[PBEsol] Ga2Al3N5 (R3m, #160): static ε_r = 9.1
[r²SCAN] ZnSiF6 (R-3, #148): static ε_r = 5.6
[r2SCAN+D3(BJ)-ATM] 2H-YCuO2 (P63/mmc, #194): static ε_r = 10.2
[PBEsol] Na2CdCl4 (Cmmm): static ε_r = 5.8
[PBEsol] Li3MoO3F3 (R3, #146), +2% equibiaxial strain in (0001), other strain components zero: static ε_r = 12.1
[r²SCAN] CaBi2SO3 (Cm, #8): static ε_r = 16.5
[PBEsol] KLi6AsO6 (R-3m, #166): static ε_r = 9.1
[r²SCAN] CsKLuInCl6 (R3), on the lattice of CsKScInCl6: static ε_r = 9.8
[r²SCAN] Zn4CdS3Te2 (P1): static ε_r = 10.0
[r²SCAN] brookite TiO2 (Pbca), +1.6% uniaxial strain along [001]: static ε_r = 62.9; vs experiment: unstrained TiO2 (brookite, Pbca): static permittivity 78 (mean over directions)
[r²SCAN] ZnCd3S3Se (P3m1, #156), external pressure of 1 GPa (remark: doubtful): static ε_r = 9.1
[r²SCAN] BaSrO4 (Cmmm), +0.5% biaxial strain in the (100) plane (remark: doubtful: two programs disagree under PBEsol): static ε_r = 19.2
[PBEsol] Ga2SiTe (I-42d, #122), under uniaxial strain of +1% in the [001] direction (remark: doubtful): static ε_r = 17.0
[r²SCAN] lithium niobate-type ZnGeO3, under uniaxial strain of -1% in the [11-20] direction: static ε_r = 17.6
[PBEsol] BaSrSnS4 (Ama2, #40): static ε_r = 11.0
[PBEsol] Cs2Ac2SeS3 (Pm, #6), under uniaxial strain of -0.8% in the [100] direction: static ε_r = 12.3
[r²SCAN] Cs2AgRhCl6 (Fm-3m, #225) (remark: doubtful): static ε_r = 7.8
[PBEsol] Ca2CdSO6 (R-3): static ε_r = 17.9
[SG4] K3F2Br (Immm, #71), under uniaxial strain of +4.5% in the [100] direction: static ε_r = 7.1
[LDA] Na2AsPS4 (P1, #1) (remark: doubtful): static ε_r = 9.5
[r²SCAN] Ca2WSe5 (C2) (remark: doubtful): static ε_r = 17.8
[r²SCAN] MgZn3S2Se2 (C2, #5): static ε_r = 8.4
[PBEsol] SrHfO3 (R-3, #148), (0001) in-plane biaxial strain of +2%: static ε_r = 14.2; vs experiment: unstrained SrHfO3 (Pnma): static permittivity 19 (approximate value)
[PBEsol] MgZn2Sn3O6 (Fmm2, #42): static ε_r = 10.6